Computed values

crystal, space group, system, theory, remark, result
"TiN(111) slab capped by a complete O plane in place of the next N plane, with one O–H bond per three capping O atoms", -, "N atom (in NH3, which has no bond to the surface; bonded to 3 H; accepting an H bond from O) of reacted NH2 (turned into NH3 (with H from the slab, with no bond to the surface)), 1.08 nm⁻² coverage", r²SCAN on r²SCAN+rVV10 geometries, an idealized termination; other products may be lower, N Bader charge (ground state) -1.25 e
neutral complex [Cr(C6H5O7)(H2O)3] in water, -, "octahedral, quartet, ligand bound by 1 alcohol O and 2 carboxyl O, protonated at carboxyl O; ligand, in any protonation state: citrate", ωB97M-V/SMD//B3LYP-D4 with no outer waters, -, HOMO eigenvalue -9.600 eV; E(LUMO) (may correspond to a diffuse state) 0.513 eV; Gibbs energy of solvation in a continuum solvent -309.6 kJ/mol; electric dipole moment 24.14 D
formation of the SiH3⁻ fragment ion from gas-phase Ga(SiH3)3⁻ by neutral loss of Ga(SiH3)2, -, -, ωB97M-V//ωB97X-D3(BJ), not checked against measurements, dissociation energy at 0 K 2.80 eV
the reaction CHOH* → COH* + H* on Si-terminated IrSi(011) (axes b < a < c), -, -, rev-vdW-DF2, this method missed its lab check, "intrinsic activation energy of the surface step, from the adsorbed reactant 1.17 eV"
Co substituting for Si at the coincidence interface of B20 CoSi(001) with two sheets of graphene, -, "1 antisite per 0.77 nm² of interface, 4:15 coincidence of surface cells, twist angle 15°, in-plane strains of 0.8% and -3% in graphene", r²SCAN+rVV10, "the same calculation in r2SCAN missed its lab check; an idealized interface, with no sites tried inside the graphene; the host has moments that may be an artifact; the interface was relaxed in a higher electronic state", "per-antisite change in the ideal work of separation (Rice–Wang), CoSi fracture surface, negative if embrittling 0.09 eV; areal change in work of separation, antisite atom on the CoSi fracture surface 0.02 J m-2"
clean (2 × 1) Si(001) surface, -, "band of the wag of AsH2 bonded to Si (one mode per cell) at the reacting site after the step AsH3(g) → AsH2* + H* (at neighbouring atoms of two dimers in one row (bare Si and bare Ge)), 2.4 nm² supercell", DFT-PBEsol, not checked against measurements; the product may have lower forms, IR intensity per cell with the field normal to the surface 4.4 km/mol
O_3≡Si• center near the Si(110)/nitrided SiO2 interface, -, "in the amorphous SiO2, 6.1 Å away from interface 1", hybrid DFT (HSE06), one site in one model, "total spin magnetisation in charge state +1 0.00 μB; nearest-neighbor distance of the Si atom, to O, charge state +1 1.542 Å; net atomic charge on the Si atom from IAO population analysis, charge state +1 1.92 e"
amorphous HfO2 with 6.7 OH per nm², -, "reaction O-Hf(NMe2)3* + H2O → O-Hf(NMe2)2(OH)* + HNMe2 (co-reactant's ligand exchange; following O-H* + Hf(NMe2)4 → O-Hf(NMe2)3* + HNMe2; the grafted Hf is bonded to one O and one OH of the surface), 1.19 nm² cell", rev-vdW-DF2//r²SCAN+rVV10, not checked against measurements; one patch of a glass that a learned potential made, "pre-reaction adsorption energy, negative when bound -0.73 eV; energy of the separated products relative to the separated reactants -0.84 eV; reaction energy ΔE, separated reactants → adsorbed products (before desorption) -1.28 eV; energy required to desorb the gaseous product 0.44 eV"
cubic BAs, -, "As-site Se, q = +1, without phonon-carrier scattering", r²SCAN + T-matrix and Boltzmann transport, this method missed its lab check on dopants that give free carriers, "κ_lat(300 K) at a defect concentration of 1×10¹⁷ cm⁻³ 1450 W/mK; phonon heat conductivity for 1 × 10¹⁸ defects per cubic centimetre at 300 K 1430 W/mK; κ_lat(300 K) at a defect concentration of 1×10¹⁹ cm⁻³ 1280 W/mK; 300 K lattice thermal conductivity at a defect density of 1E20 cm-3 704 W/mK; κ_ph (T = 300 K, n_def = 1 × 10²¹ cm⁻³) 231 W/mK"
pair of neutral Cr and Bi atoms in vacuum, -, minimum-energy electronic state among those found, scalar-relativistic r²SCAN, -, ΔE from the lowest to the next-lowest electronic configuration found at R = 0.3 Å 0.27 eV; ΔE from the lowest to the next-lowest electronic configuration found at R = 0.35 Å 0.49 eV; ΔE from the lowest to the next-lowest electronic configuration found at R = 0.8 Å 0.45 eV; ΔE from the lowest to the next-lowest electronic configuration found at R = 0.9 Å 0.68 eV; ΔE from the lowest to the next-lowest electronic configuration found at R = 1 Å 0.65 eV; ΔE from the lowest to the next-lowest electronic configuration found at R = 1.1 Å 0.39 eV
W, -, "H interstitial migration, path: the lowest for long-range travel", RPBE, the same calculation in PBEsol missed its lab check, "pressure derivative of the migration barrier, dE_m/dP 0.1 Å3; strain derivative of the migration barrier for biaxial strain in the (110) plane (tensile positive), minimum over orientations -47 meV/%; highest slope of migration energy vs. tensile biaxial strain in the (110) plane among hop orientations 7 meV/%; min. dE_m/dε over orientations (uniaxial stress ∥ [100], tensile ε > 0) -30 meV/%; (∂E_m/∂ε)_max over orientations, uniaxial stress along [100], tension positive 13 meV/%"
YAG (Y3Al5O12), -, Y-site P, DD-RSH-CAM, a further charge may be stable, most positive stable charge 2 e; lowest stable charge state 0.00 e
bare r-SnO2(110) (r = rutile), -, "reaction Sn(CH3COO)4* + 4 H* (on O) → Sn vacancy holding 4 H + Sn(CH3COO)4(g) at a top Sn atom (originally bonded to 5 O), surface unit cell of 1.29 nm²", ωB97M-V//r²SCAN+rVV10, not checked against measurements; a state may be metastable; crowded by its periodic images; sensitive to the slab's thickness, energy change on desorption of the etch product 3.85 eV
cubic Laves phase Al2Lu, Fd-3m, -, hybrid DFT (HSE06), not checked against measurements, "product of bulk resistivity and electron mean free path, ρ₀λ, for constant mean free path 14.4 ×10⁻¹⁶ Ω m²"
the gas-phase reaction SiHMe3 + H2O → SiHMe2(OH) + CH4, -, -, PBE0-D3(BJ), -, reaction enthalpy at 298 K -92.0 kJ/mol; reaction entropy at 298 K and 1 bar 5 J/(mol K)
Cu, Fm-3m, "interstitial O paired with W substituting for Cu, 108-atom host supercell", RPBE on rescaled r²SCAN geometries, "not checked against measurements; only an order of magnitude, with no vibrational entropy", "log₁₀ K_eq for the pairing reaction X + Y ⇌ XY at 100 °C (dilute limit, concentrations normalized per host atom) 10.6; log₁₀ K_eq for the pairing reaction X + Y ⇌ XY at 400 °C (dilute limit, concentrations normalized per host atom) 6.3"
α-GeSe, Pnma, "Se-site P, atoms exchanged with reservoirs of the pure elements", r²SCAN+rVV10 with HSE06 band edges, not checked against measurements, defect formation enthalpy with the Fermi energy at midgap 0.84 eV; most stable charge state with the Fermi level at midgap -1 e
gaseous CoHF, -, -, PBE0-D3(BJ), -, "distance from the central Co to the ligand H atom 1.565 Å; distance from the central Co to the ligand F atom 1.761 Å; partial charge on the central Co from IAO population analysis 1.21 e; q_Bader(Co), central atom 1.14 e"
the gas-phase dissociative ionization e⁻ + Au(CNMe) → Au⁺ + CNMe + 2 e⁻, -, CNMe: methyl isocyanide, ωB97M-V//ωB97X-D3(BJ), "not checked against measurements; unsure, as CCSD(T) disagrees", thermochemical threshold E_th(0 K) 9.75 eV
Σ3 (44-5)/(-2-27)[1-10] asymmetric tilt grain boundary in fcc Ir, -, -, RPBE, not checked against measurements, work of separation of the interface 3.71 J m-2
bixbyite In2O3, Ia-3, "In-site Sc, charge +1, spin 1/2, on the In site with 6 O at a mean 2.19 Å, about C1 symmetry, nucleus: In with 6 O at 2.13 to 2.30 Å, 4.87 Å from the atom with the most spin", DD-PBE0 on HSE06 geometries, the isotropic part lacks core polarization, isotropic hyperfine coupling constant a_iso for ¹¹⁵In -53.1 MHz; axial hyperfine parameter b for indium-115 (with A∥ = a + 2b) 1.19 MHz
C54 TiSi2, Fddd, Si-site In, DFT-PBEsol, not checked against measurements, "formation energy change ΔE_form for a -1.5% hydrostatic change in cell volume 151 meV; formation energy change ΔE_form for a +1.5% hydrostatic change in cell volume -146 meV; strain-induced change in formation energy, (001) biaxial strain of -2% 327 meV; strain-induced change in formation energy, (001) biaxial strain of +2% -301 meV; ΔE^f (σ ∥ [100], ε = -1%) 74 meV; ΔE^f (σ ∥ [100], ε = +1%) -74 meV"
Al2O3/Si(001) interface, -, O atom (bonded to 4 Al at 1.82 to 2.29 Å; 5.4 Å into the amorphous Al2O3 from the interface) in a stack, r²SCAN ΔSCF on HSE06 geometries, atoms' shifts narrowly missed their lab check; one small model of the interface, ΔBE(O 1s) vs. the amorphous Al2O3 interior mean 0.48 eV
InSe/InSe bilayer at 0° twist with its top layer translated halfway from AbbA BccB to AbbA CaaC registry, -, "biaxial strain of -2%, stacking sequence read from the bottom up, capital letters denote anions", HSE06-D3(BJ) on r²SCAN+rVV10 geometries, "not checked against measurements; sensitive to the layer spacing, which this method didn't relax", ΔE_stack w.r.t. AbbA BccB 25.55 meV per unit cell
gallium arsenide (GaAs), -, Ga-site Co, DD-RSH-CAM, this method missed its lab check, most positive stable charge 0.00 e; lowest stable charge state -1 e
an extra Ti atom in amorphous W4N, -, "relaxed from the largest voids, mean over sites", DFT (r2SCAN), this method missed its lab check; a learned potential made the glass; other atoms move most in some hops; some hops don't start from their lowest state; some hops end in hardly any well; the glass settled further at some sites; single hops understate the barrier to diffusion, "single-hop diffusion barrier, easiest hop 1.87 eV; saddle-point solution energy of the lowest-barrier hop vs. bulk Ti 1.59 eV"
gas-phase reaction CHF2⁻ → CF2⁻ + H, -, -, ωB97M-V//ωB97X-D3(BJ), not checked against measurements, dissociation energy at 0 K 3.22 eV
a-Si2N2O, -, "one triplet O2 molecule, bottleneck of one cell, d(center–nearest atom) = 1.92 Å in the unperturbed host, guest–host d_min = 1.99 Å for O···Si", PBE0-D3(BJ) on r²SCAN+rVV10 geometries, "not checked against measurements; a learned potential made the glass; the search can miss sites where the gas takes an electron or reacts; for the intact gas, which may also react with the glass; the gas reacts beyond the saddle; the gas is partly an ion, which semilocal DFT favours; some of the gas's spin passes to the glass", "bottleneck energy of the easiest permeation path through the glass, relative to the permeant in vacuum 2.80 eV; overall diffusion barrier along the optimal minimum-energy path (MEP) through the glass, referenced to the lowest-energy site 3.06 eV"
protolytic cleavage of a ligand from TiBr4 by (CH3)2NNH2 yielding Ti(CH3N(CH3)NH)Br3 and HBr in the gas phase, -, -, ωB97X-D3(BJ), -, "r(Ti–N) for the bond formed in the first product 1.83 Å; MBO of the newly formed Ti–N bond in product 1 1.46; q_Hirshfeld(Ti) in product 1 0.34 e; length of the newly formed H–Br bond in the second product 1.42 Å; H-Br Mayer BO (bond formed, product 2) 0.99"
the reaction Mo(CO)(NO)* → Mo(NO)* + CO* on Mo(321), -, -, rev-vdW-DF2, "a lower path, on which other bonds change too, may exist", "d(Mo–C) at the transition state for the bond being cleaved 3.10 Å; transition-state imaginary-mode wavenumber with immobile slab atoms, sign dropped 147 1/cm; net charge on the adsorbate at the saddle point (Bader partitioning) -2.10 e; ΔZPE‡ (forward) -0.02 eV"
bare Ru(0001) versus amorphous HfO2 with 6.7 OH per nm², -, "initial uptake of (cyclopentadienyl)tris(dimethylamido)hafnium after the inhibitor C6H6 (100 Pa; a full layer wherever it stays), precursor at 10 Pa", transition-state theory on optB88-vdW//r²SCAN+rVV10 (no better than guessing on published processes), "r2SCAN+rVV10 missed its lab check on sticking probabilities; first steps on ideal surfaces, not a film's selectivity; one patch of a glass that a learned potential made; this approach missed its lab check on selectivity; uptake on Ru(0001) is rough", log10 of the uptake selectivity for Ru(0001) over HfO2 (ratio of rates) at 150 °C -16.1
OSG (SiCOH) with one methyl group per Si atom (modeled as Si22C22O33H66), -, "reaction Si-CH3 + HF → Si-F + CH4 of one molecule with one Si-CH3 bond, one site picked for a low-lying product, d(Si–C) = 1.85 Å, attacked Si bound to 3 O + 1 C, leaving C to 3 H + 1 Si, ∠Si–C–X = 110°, 110°, 113°", rev-vdW-DF2 on r²SCAN+rVV10 geometries, "barely checked against measurements; the glass is a bond-switching model; probably about 0.2 eV too low, to judge by coupled cluster on molecules", transition state energy E_TS (referenced to the free gas and pristine glass) 1.58 eV; barrier to reaction from the molecule's energetically most favourable state beside the bond 1.77 eV